compound  symmetry  case  functional  result
AcI3  P63/mmc  -  r²SCAN+rVV10  density 4.76 g/cm³; energy above competing phases 172 meV/atom; cohesive energy 3.72 eV/atom
BaGdO2  R-3m  O self-interstitial  r2SCAN meta-GGA  binding energy of one added O atom 4.14 eV; volume that one added O atom takes up 16.1 Å³; change of the cell's net moment with one O atom added 0.05 μB
FeB-type YNi  Pnma  -  r2SCAN meta-GGA  formation energy -0.4 eV/atom
PtTe  R-3m  scheme: MBD-FI, parts: layers  HSE06 without dispersion (on r²SCAN+D4's structures)  exfoliation energy in HSE06 without a dispersion term 20.2 meV/Å²
ordered Ga0.75Al0.25N  Pmn2_1  (210) face  r2SCAN meta-GGA  surface energy 2.0 J/m2
Mg15Sn  P-6m2  -  r2SCAN meta-GGA  shear modulus 19 GPa; Young's modulus 50 GPa
Cu2FeSn3S8  R-3m  (10-11) surface  the study of adsorption in HSE06+D4 (starting from r²SCAN+rVV10's structures)  adsorption energy of CO by HSE06+D4 -0.58 eV
TiW3  Fm-3m  (111) face  r2SCAN meta-GGA  surface energy 3.3 J/m2